Calculated properties

tetragonal Ge (germanium) (P4$_{3}$2$_{1}$2), +2.4% [110] uniaxial strain, lateral dimensions fixed by GFN1-xTB (tight binding) → energy relative to the unstrained cell 4.567 meV/atom, uniaxial stress, positive in tension 2.672 GPa
hexagonal ordered Ge$_{1.5}$Si$_{1.5}$N$_{4}$ (P-6), ε$_{biax}$ = +1.5% in the (0001) plane by optB88-vdW → energy relative to the unstrained cell 7.450 meV/atom, mean in-plane stress, positive in tension 6.612 GPa
In2Ga2AlP5 (R3m), -1.2% biaxial strain in the (0001) plane by PET-OMat-S (machine-learned potential) → energy relative to the unstrained cell 3.084 meV/atom, mean in-plane stress, positive in tension -1.836 GPa
hexagonal Mo$_{3}$TlTe$_{3}$ (P6$_{3}$/m), ε$_{biax}$ = -1% in the (10-10) plane by SevenNet-l3i5 (machine-learned potential) → energy relative to the unstrained cell 1.440 meV/atom, mean in-plane stress, positive in tension -0.864 GPa
orthorhombic PdAg$_{5}$Sn$_{2}$ (Pmm2), +3% biaxial strain in (100), no Poisson relaxation by MACE-MPA-0 (machine-learned potential) → energy relative to the unstrained cell 15.14 meV/atom, mean in-plane stress, positive in tension 3.922 GPa
orthorhombic Fe$_{4}$Co (Fmmm), +2.25% shear deformation between [100] and [010] by PET-OMat-S (machine-learned potential) → energy relative to the unstrained cell 1.933 meV/atom, shear stress 2.379 GPa
trigonal ordered In$_{0.5}$Al$_{0.5}$P (P3m1), ε$_{biax}$ = -2% in the (11-20) plane by DFT (PBEsol) → energy relative to the unstrained cell 8.310 meV/atom, mean in-plane stress, positive in tension -2.890 GPa
trigonal CaV$_{2}$As$_{2}$ (P-3m1), ε$_{biax}$ = +1.5% in the (0001) plane by SevenNet-0 (machine-learned potential) → energy relative to the unstrained cell 2.906 meV/atom, mean in-plane stress, positive in tension 1.547 GPa